r2SCAN gives intermetallic UCoGa<sub>5</sub> [P4/mmm] a maximum integrated spin magnetization within an atomic sphere of 2.16 μB.